DFT results

DFT (r2SCAN) run on SnSi3 (R-3m) finished: crystal density = 3.58 g/cc, ΔE vs. competing phases = 123 meV/atom, cohesive energy of the solid = 4.19 eV atom⁻¹